First-principles data

| Crystal | Symmetry | Theory | Result |
|---|---|---|---|
| hexagonal CaMgPt | #189 | r²SCAN | nearest neighbours (Mg–Pt) 2.77 Å; nearest neighbours (Ca–Pt) 3.01 Å |
| monoclinic Na<sub>2</sub>GeS<sub>3</sub> | #14 | r²SCAN | nearest neighbours (Ge–S) 2.17 Å; nearest neighbours (Na–S) 2.80 Å |
| tetragonal TiNi<sub>8</sub> | #139 | r²SCAN | nearest neighbours (Ni–Ni) 2.46 Å; nearest neighbours (Ti–Ni) 2.50 Å |
| triclinic C<sub>8</sub>H<sub>24</sub>AlGe<sub>2</sub>P | #2 | r²SCAN+rVV10 | nearest neighbours (C–H) 1.09 Å; nearest neighbours (Ge–C) 1.94 Å; nearest neighbours (Al–C) 1.97 Å; nearest neighbours (Ge–P) 2.31 Å |
| orthorhombic Mg<sub>3</sub>Au<sub>4</sub>In<sub>4</sub> | #71 | r²SCAN | nearest neighbours (Au–In) 2.78 Å; nearest neighbours (Mg–Au) 2.85 Å |
| trigonal Ca<sub>6</sub>Au<sub>2</sub>N<sub>3</sub>Cl | #164 | r²SCAN | nearest neighbours (Ca–N) 2.43 Å; nearest neighbours (Ca–Cl) 2.95 Å; nearest neighbours (Ca–Au) 3.11 Å |
| triclinic C<sub>5</sub>H<sub>9</sub>BrI<sub>5</sub>N<sub>5</sub>O | #2 | r²SCAN+rVV10 | nearest neighbours (H–O) 0.97 Å; nearest neighbours (H–N) 1.02 Å; nearest neighbours (C–H) 1.08 Å; nearest neighbours (C–N) 1.31 Å; nearest neighbours (H–Br) 2.15 Å; nearest neighbours (I–I) 2.81 Å |
| monoclinic MgTa<sub>2</sub>(P<sub>2</sub>O<sub>7</sub>)<sub>3</sub> | #14 | r²SCAN | nearest neighbours (P–O) 1.47 Å; nearest neighbours (Ta–O) 1.95 Å; nearest neighbours (Mg–O) 2.02 Å |